Simulation summary

[r2SCAN+D3(BJ)] C8H12 [C2/c], at 6 GPa: harmonic average of the effective mass of holes over crystal directions = 4.113 m_e
[r²SCAN] trigonal InAl₅P₂As₄ [No. 156]: harmonic average of the effective mass of holes over crystal directions = 0.311 m_e
[mBJ] monoclinic HfO2 [P21/c], -2.25% biaxial strain in the (001) plane, other dimensions held (remark: doubtful): harmonic average of the effective mass of holes over crystal directions = 3.247 m_e
[rVV10] orthorhombic SiCl₂F₃I [No. 64], external pressure of 0.5 GPa: harmonic average of the effective mass of holes over crystal directions = 1.238 m_e
[rev-vdW-DF2] triclinic In₂AlGa₃Se₆ [No. 2], P1̄ configuration, 40% heteroatomic pairs: harmonic average of the effective mass of holes over crystal directions = 1.056 m_e, total-energy difference E − E(ordered Cm) = 0.264 meV atom⁻¹
[MS-B86bl] tetragonal ZrSnSi₂O₈ [No. 82] (remark: doubtful): harmonic average of the effective mass of holes over crystal directions = 1.657 m_e
[GGA-PBEsol] monoclinic TaNO [No. 12], +0.75% [100]/[010] shear strain: harmonic average of the effective mass of holes over crystal directions = 1.058 m_e, energy relative to the unstrained structure = 0.138 meV atom⁻¹, stress in shear = 0.435 GPa
[DFT-LDA] triclinic C₆H₉N₅Pd [No. 2], external pressure of 8 GPa (remark: doubtful): harmonic average of the effective mass of holes over crystal directions = 1.980 m_e